| compound | symmetry | case | functional | vibrational energy ħω of Ar in the fixed host (lowest of three modes) [meV] | vibrational energy ħω of Ar in the fixed host (middle of three modes) [meV] | vibrational energy ħω of Ar in the fixed host (highest of three modes) [meV] |
|---|---|---|---|---|---|---|
| trigonal NTa₂ | P3̄1m, #162 | one Ar atom captured by the N monovacancy, Ar in an N vacancy, lowest of the inequivalent sites, 4 Ta and 2 N around it, host Ta shifted away from the ideal lattice sites | r2SCAN | 24 | 26 | 52 |